Simulation summary

We ran LAK on r2SCAN geometries on a Zn atom (bonded to 4 O; 3.17 Å from the defect) at interstitial H (charge +1; as a hydroxyl; nearest metals In at 2.6 Å, In at 2.7 Å, In at 2.8 Å, Ga at 2.8 Å and Zn at 2.9 Å) in amorphous InGaZnO₄ generated with a cooling rate of 270 K/ps (remark: such values missed their lab check; a learned potential made the glass; includes a lasting rearrangement of the glass; the sign means little, as η is near 1) and found that its ⁶⁷Zn C_Q is -18.5 MHz.